Computed values

HfTiSi2 [Pmn21] | DFT (PBEsol) | density of states within about 0.4 eV of the Fermi level 0.347 states/eV per atom
AuCoFe₂ [Pmmm] | DFT (PBE) | net magnetic moment 1.8 μB per atom
TiZrH₄ [C2/m], neutral C at an interstitial site (Cᵢ), simulation box of 24 atoms | WC | density of states within about 0.4 eV of the Fermi level 0.372 states/eV per atom
Ti₂CaSrO₆ (100) [I-42m], film thickness 10.9 Å | PBE0 | theoretical band gap 4.9 eV
rock-salt NaH, neutral Na vacancy (VNa), in the hydrogen-rich limit, using a cell of 32 atoms | DFT (PBE) (remark: doubtful: it includes the strain energy of another functional's geometry) | formation energy 2.6 eV
SnSi₂C₃ [Imm2], neutral C vacancy (VC) (4-fold site), 30-atom supercell, referenced to the pure elements | MS2 (remark: doubtful: it includes the strain energy of another functional's geometry) | formation energy 2.0 eV
Zn₄Se₂STe [Pmm2] | PET-MAD-S 1.6 (machine-learned potential) | shear modulus (Hill average) 29.41 GPa | Young's modulus (Hill average) 75.67 GPa | highest zone-centre vibration of the computed cell 297.1 cm⁻¹ | Poisson's ratio (Hill average) 0.286 | longitudinal speed of sound in a polycrystal 4.358 km/s | transverse speed of sound in a polycrystal 2.384 km/s
HFeSe₂ [Pnnm], Mg incorporated on the Fe sublattice (MgFe), +0.8% biaxial strain in the (001) plane (indexed on the ordered cell), 25% Mg doping | PW91 (remark: doubtful: the average over energy may be far from the value at the Fermi level itself, and can even change the other way) | density of states within about 0.4 eV of the Fermi level 0.514 states/eV per atom | spin polarisation near the Fermi level -38.57 %
NbTaZr₂Hf₂N₆ [C2] | SevenNet-0 (machine-learned potential) | highest zone-centre vibration of the computed cell 540.3 cm⁻¹ | energy of mixing from HfZrNbN3 and HfZrTaN3 in the Imm2 structure -2.519 meV/atom
Re [P6₃/mmc], neutral Re self-interstitial (Reᵢ), simulation box of 36 atoms | DFT (PBE) | density of states within about 0.4 eV of the Fermi level 0.741 states/eV per atom
InScO₃ [P6₃/mmc], neutral In vacancy (VIn), 30-atom supercell, referenced to the pure elements | MACE-MPA-0 (machine-learned potential) | formation energy 6.9 eV
MnMg₄O₅ [R-3m], neutral Mg vacancy (VMg) (site 1 of 2), simulation box of 40 atoms | DFT (PBE) | mean outward shift of the defect site's first shell of neighbours 0.214 Å | largest shift of a host atom 0.355 Å